First-principles data

MoCoRhCu (space group No. 119) was studied in r²SCAN-L (remark: doubtful: it includes the strain energy of another functional's geometry), where its formation energy referenced to the I4/mmm phases of MoRh2Cu and MoCo2Cu equals 20.67 meV atom⁻¹.